Computed values

[r2SCAN] Cs₂NbCl₄I₂ (I4/mmm), neutral Va_I, 36-atom cell: average outward movement of the atoms coordinating the defect site = 0.268 Å, largest host-atom relaxation distance = 0.575 Å
[MACE-MPA-0 (machine-learned potential)] La3Li3Sb4 (I-43d): volume = 25.8 Å3/atom
[HSE06+D3(BJ)] ZrTiTe4 (P2/m), neutral N interstitial, 48-atom cell: electronic density of states near the Fermi level (within about 0.4 eV) = 0.168 states/eV per atom
[MACE-MPA-0 (machine-learned potential)] CsYTe₂ (Cmcm): volume = 40.3 Å3/atom
[HSE06] ScAlGeSe (I-4m2): computed band gap E_g = 0.00 eV
[HSE06] LaYCrN4 (P21/m), (100) surface, 10.5 Å film: IP = 5.79 eV
[r2SCAN] Mo₃P (I-42m), Se_P, 12.5% Se: electronic density of states near the Fermi level (within about 0.4 eV) = 0.679 states/eV per atom
[r2SCAN] YLu₃Sc₄In₄O₂ (Amm2): ρ = 6.976 g/cc, avg. NN distance r_NN = 2.561 Å, unit cell dimension a = 6.228 Å, b-axis length = 6.226 Å, cell parameter along the c axis = 15.78 Å, mean nearest-neighbour (NN) separation for yttrium = 2.649 Å
[r2SCAN] Cu₅Ge (R32), As_Ge, 1 in 4: electronic density of states near the Fermi level (within about 0.4 eV) = 0.284 states/eV per atom
[r2SCAN] La₃Pt₃Ge (P-1): formation energy = -1.16 eV per atom
[r²SCAN+rVV10] trigonal Na₃InCl₆ (P-31c), S_Cl, 1 in 24 (remark: doubtful: it includes the strain energy of another functional's geometry): substitution energy = 2.94 eV
[HSE06] SrRhPdP₂ (I-4m2), (100) surface, 8.3 Å film: computed band gap E_g = 0.00 eV
[PBEsol] Mg₃PtPd (Cmcm): electronic density of states near the Fermi level (within about 0.2 eV) = 0.363 states/eV per atom
[HISS] Hf₃NbAl₂C₂ (P3m1), (11-20) surface, 8.0 Å film: work function φ = 3.12 eV
[HSE06] Ag₃Cu₂ (P4mm): computed band gap E_g = 0.00 eV
[PBEsol] RhAl₅ (I4/mcm), Ag_Rh, 25% Ag: electronic density of states near the Fermi level (within about 0.4 eV) = 0.315 states/eV per atom
[HISS] LaPd₅Ag₂ (C2/m): electronic density of states near the Fermi level (within about 0.4 eV) = 0.167 states/eV per atom
[r²SCAN+D3(BJ)-ATM] Rh₂Pt₇ (P-31m), neutral Va_Pt (next to 10 Pt and 2 Rh), 27-atom cell, Rh-rich: defect formation energy = 0.78 eV
[LDA] Y3BiO6 (R-3), La substituting for Y, 1 in 12 (remark: doubtful: it includes the strain energy of another functional's geometry): substitution energy = 0.70 eV
[r²SCAN-L] post-perovskite MnGeO₃, neutral Va_Ge, 30-atom cell (remark: not the ground state): total magnetization of the cell = 26 μ_B, largest atomic spin magnetic moment = 4.528 μ_B
[r²SCAN+SOC] SrMgAg₅ (I-4m2), (100) surface, 7.2 Å film (remark: doubtful: it includes the strain energy of another functional's geometry): γ_surf = 0.93 J/m2
[PBEsol] Nb (Im-3m), Rh substituting for Nb, 1 in 32: electronic density of states near the Fermi level (within about 0.4 eV) = 1.282 states/eV per atom
[HSE06] Nb₂Pd₄TlGa (Pmmm): electronic density of states near the Fermi level (within about 0.4 eV) = 0.537 states/eV per atom
[r²SCAN+rVV10] NbMoSe₃Te (P-3m1), Sb_Te, 1 in 6: electronic density of states near the Fermi level (within about 0.4 eV) = 0.446 states/eV per atom
[optB86b-vdW] PdAg8 (I4/mmm), neutral Ag interstitial, 27-atom cell, Pd-rich (remark: doubtful: it includes the strain energy of another functional's geometry): defect formation energy = 4.69 eV
[PBEsol] TlAgMnSnBr₆ (R3): formation energy = -0.75 eV per atom
[HISS] Ca₂RuZn₆ (P-3m1), (0001) surface, 11.6 Å film: work function φ = 3.70 eV
[r²SCAN+rVV10] PtPdCuSn (I-4m2), Ga substituting for Pt, 1 in 8: electronic density of states near the Fermi level (within about 0.4 eV) = 0.378 states/eV per atom
[PBEsol+DMFT] Ca₂Ni₃P₄ (P-4m2), neutral Va_Ni (site 3 of 3), 36-atom cell: maximum PM-phase persistent d-shell moment = 0.069 μ_B, max. d-shell μ_inst = 0.986 μ_B
[HISS] Cd₂Zn₃S₅ (Cm), (010) surface, 7.8 Å film: computed minimum direct band gap = 3.609 eV
[HSE06] Zn₃In₂Se₆ (R3), Pb_In (site 2 of 2), 1 in 6 (remark: doubtful: it includes the strain energy of another functional's geometry): substitution energy = 1.60 eV
[HSE06] ScGeNbO₆ (P4₂nm), neutral Ge_Nb, 36-atom cell: computed width of the largest electronic gap close to E_F = 3.057 eV, computed HOMO-LUMO energy gap ΔE_HL = 0.334 eV, total magnetization of the cell = 1 μ_B, largest atomic spin magnetic moment = 0.242 μ_B